Calculated properties

At the r²SCAN level, orthorhombic Ni-Ir-Cu compound Ni$_{2}$IrCu [Pmm2, No. 25] shows a DOS at E$_{F}$ with SOC of 1.07 per eV per atom and a cohesive energy with SOC of 4.81 eV atom⁻¹.
At the r²SCAN level, filled skutterudite CePt$_{4}$Ge$_{12}$ shows a DOS at E$_{F}$ with SOC of 0.68 per eV per atom.
According to r²SCAN, HfTaMoRh [F-43m] has a DOS at E$_{F}$ with SOC of 0.35 per eV per atom.
According to r²SCAN, Sr2Pt6SiAs [R-3m] has a DOS at E$_{F}$ with SOC of 0.36 per eV per atom.